compound	theory	energy from the start [eV]
Si: silicon with 1 Al, 1 Si and 1 H added, in charge state +2, structure c7b8d5	r2SCAN	-0.69